First-principles data

HSE06-D3//r2SCAN+rVV10 run on BF3 adsorbed on the clean α-Al2O3(0001) surface, adsorbed without dissociation, 0.73/nm² (remark: not checked against measurements; partly dissociated, with a bond stretched by over 18%) finished: adsorption energy (negative if bound) = -1.63 eV